1. interstitial H at the 52.2° Σ75 asymmetric GB in bcc Mo with (3 -4 0)/(2 -11 10) planes, site at rank 3 of 210 in descending stability according to a machine-learned interatomic potential, solute atoms per area 0.67 nm⁻²: RPBE (remark: not checked against measurements) ΔE<sub>seg</sub> (reference: solute at its most stable site in bulk Mo, negative = favourable) -0.84 eV